DFT results

SrCa3O12 (space group C2) was studied in LDA (remark: doubtful: it includes the strain energy of another functional's geometry), where its mixing energy relative to SrO3 and CaO3 in the Aea2 structure equals 2.200 meV atom⁻¹.